## InAlO3 (space group R3c)
GGA-PBEsol results
frequency of the lowest Γ-point optical mode (negative values denote imaginary frequencies): 144.8 cm⁻¹